At the r2SCAN level, the C54 TiSi2(001)/N-terminated TiN(111) coincidence interface containing interstitial O (energetically preferred site, 1.38 nm² of interface per solute atom, supercell of 7:19 surface unit cells, rotated 4.2°, strain on TiN -3.1% and -3.6%, cell setting with a shortest and c longest) (remark: an idealized interface, with no sites tried inside the TiN) shows a solute-to-nearest-Si distance for the O solute of 1.73 Å, a solute-to-nearest-Ti distance for the O solute of 2.17 Å, a solute-to-nearest-N distance for the O solute of 2.33 Å, a net atomic charge of the O solute (Bader) of -1.67 e and an atomic volume of the O solute (Voronoi) of 11.1 Å^3.